Calculations on GaYO3 [R32, no. 155] (R32 site ordering, fraction of unlike pairs = 57%) with PBEsol yield an E − E(R32 order, 71% unlike pairs) of -1.484 meV/atom.